Simulation summary

formula & system & theory & remark & result \\
\hline
clean Ru(0001) surface & reaction [C4H9N]H* + Ru(EtCp)2 → [C4H9N]Ru(EtCp)* + EtCpH (Ru(EtCp)2 = bis(ethylcyclopentadienyl)ruthenium) at a full inhibitor layer of butylamine (bound by BuNH2 → C4H10N* + ½ H2; 2.5 per nm²), 1.57 nm² cell & r2SCAN+rVV10 & not checked against measurements; an unconfirmed saddle & transition-state energy relative to the separated reactants 2.09 eV; activation energy E$_a$ referenced to the adsorbed state 3.00 eV \\
amorphous Al$_2$O$_3$ surface with an OH density of 7.2 nm⁻² & reaction O-H* + Hf(NMe2)4 → O-Hf(NMe2)3* + HNMe2 (Hf(NMe2)4 = tetrakis(dimethylamido)hafnium) at a full inhibitor layer of bis(dimethylamino)dimethylsilane (bound by SiMe2(NMe2)2 + H* → SiC4H12N* + C2H7N; 1.8 per nm²), less one molecule per cell,, 1.11 nm² cell & HSE06-D3(BJ)//r2SCAN+rVV10 & not checked against measurements; one patch of a glass that a learned potential made; the slab has a lower form & transition-state energy relative to the separated reactants -1.57 eV \\
clean Mo(110) surface & reaction [C5H13O2Si]* + Mo(PhEt)2 → [C5H13O2Si]Mo(PhEt)* + PhEt (Mo(PhEt)2 = bis(ethylbenzene)molybdenum) at a full inhibitor layer of trimethoxy(propyl)silane (bound by Si(nPr)(OMe)3 → SiC5H13O2* + CH2O* + ½ H2; 2.0 per nm²), 1.54 nm² cell & rev-vdW-DF2//r2SCAN+rVV10 & not checked against measurements; from a constrained structure, not a true saddle & transition-state energy relative to the separated reactants 1.10 eV; activation energy E$_a$ referenced to the adsorbed state 1.84 eV \\
fluorosilicate glass (SiOF) with 7% F (modelled as Si36F8O68) & reaction Si-O + HF → Si-F + H-O of one molecule with one Si-O bond, mean over 3 typical bonds & rev-vdW-DF2 on r2SCAN+rVV10 geometries & barely checked against measurements; the glass is a bond-switching model; probably about 0.2 eV too low, to judge by coupled cluster on molecules & transition state energy E$_{TS}$ (referenced to the free gas and pristine glass) 1.03 eV; energy barrier relative to the most stable pre-reaction complex at the bond 1.19 eV \\
β-Si$_3$N$_4$(0001) substrate with reactive-site densities of 6.0 NH$_2$/nm² and 6.0 NH/nm² & reaction N-H* + HfBr4 → N-HfBr3* + HBr (first ligand exchange), 1.50 nm² cell & ωB97M-V//r2SCAN+rVV10 & r2SCAN+rVV10 missed its lab check on barriers; a lower path may exist & transition-state energy relative to the separated reactants -0.48 eV; barrier for the back reaction out of an intermediate 0.76 eV \\
a-SiOCN containing 11 at.% H (Si$_{40}$O$_{40}$N$_{18}$C$_{10}$H$_{14}$ cell) & reaction Si-C + NH3 → Si-NH2 + H-C of one molecule with one Si-C bond, at one 1.98 Å bond picked for a low transition state and for a low product, with the attacked Si bonded to 2 O, 1 N and 1 C, and the leaving C to 2 H and 2 Si at angles of 97°, 109° and 140° to the bond & r2SCAN on r2SCAN+rVV10 geometries & barely checked against measurements; the glass is a bond-switching model; probably about 0.2 eV too low, to judge by coupled cluster on molecules & transition state energy E$_{TS}$ (referenced to the free gas and pristine glass) 0.47 eV \\
bare amorphous HfO$_2$ surface & reaction HfCl4 → HfCl3* + Cl*, 1.19 nm² cell & HSE06-D3(BJ)//r2SCAN+rVV10 & r2SCAN+rVV10 missed its lab check on barriers; an unconfirmed saddle; one patch of a glass that a learned potential made; other bonds change too & transition-state energy relative to the separated reactants -3.94 eV \\
clean W(110) surface & reaction [C4H12NSi]* + Zr(NMe2)4 → NMe2* + [C4H12NSi]Zr(NMe2)3* (Zr(NMe2)4 = tetrakis(dimethylamido)zirconium) at a full inhibitor layer of bis(dimethylamino)dimethylsilane (bound by SiMe2(NMe2)2 → SiC4H12N* + C2H6N*; 1.3 per nm²), 1.48 nm² cell & rev-vdW-DF2//r2SCAN+rVV10 & not checked against measurements; from a constrained structure, not a true saddle & transition-state energy relative to the separated reactants 2.40 eV; activation energy E$_a$ referenced to the adsorbed state 3.06 eV \\
hydroxylated monoclinic ZrO$_2$($\bar{1}$11) facet bearing 4.5 bridging OH groups per square nanometer & reaction O-[C5H13O2Si]* + Hf(NMe2)4 → O-Hf(NMe2)3* + [C5H13O2Si]NMe2* (Hf(NMe2)4 = tetrakis(dimethylamido)hafnium) at a full inhibitor layer of trimethoxy(propyl)silane (bound by Si(nPr)(OMe)3 + H* → SiC5H13O2* + CH4O; 2.3 per nm²), less one molecule per cell,, 1.33 nm² cell & HSE06-D3(BJ)//r2SCAN+rVV10 & not checked against measurements; from a constrained structure, not a true saddle; the true top may be higher & transition-state energy relative to the separated reactants 0.37 eV; activation energy E$_a$ referenced to the adsorbed state 2.81 eV \\
amorphous SiO$_2$ surface with an OH density of 4.1 nm⁻² & reaction Ru(C6H6)(chd) → Ru(C6H6)* + chd (Ru(C6H6)(chd) = (benzene)(1,3-cyclohexadiene)ruthenium) at a full inhibitor layer of (dimethylamino)trimethylsilane (bound by SiMe3(NMe2) + H* → SiC3H9* + C2H7N; 2.8 per nm²), 1.45 nm² cell & rev-vdW-DF2//r2SCAN+rVV10 & not checked against measurements; a higher saddle may lie on the way; from a constrained structure, not a true saddle; one patch of a glass that a learned potential made; the constraint may raise the top; the slab has a lower form; the true top may be higher & transition-state energy relative to the separated reactants 4.22 eV; activation energy E$_a$ referenced to the adsorbed state 4.77 eV; change in transition-state energy on inhibition, inhibited minus uninhibited, most favourable site on each surface 3.50 eV \\
Si(100)-(2×1):H with one H per dimer atom & reaction Si-H* + MoOF4 → Si-(MoOF4·H)*, 1.18 nm² cell & HSE06-D3(BJ)//r2SCAN+rVV10 & r2SCAN+rVV10 missed its lab check on barriers; its electronic state is in doubt & transition-state energy relative to the separated reactants 0.74 eV \\
disordered RuO2 layer on Ru(0001), with 3.8 OH per nm² (a model of ruthenium's native oxide) & reaction O-H* + Ru(tmm)(CO)3 → O-Ru(CO)3(tmm·H)* (Ru(tmm)(CO)3 = tricarbonyl(trimethylenemethane)ruthenium) at a full inhibitor layer of aniline (bound by aniline + OH* → C6H6N* + H2O; 3.8 per nm²), less one molecule per cell,, 1.57 nm² cell & optB88-vdW//r2SCAN+rVV10 & not checked against measurements; its electronic state is in doubt; one patch of a glass that a learned potential made & transition-state energy relative to the separated reactants 0.33 eV; activation energy E$_a$ referenced to the adsorbed state 1.47 eV; change in transition-state energy on inhibition, inhibited minus uninhibited, most favourable site on each surface 0.52 eV \\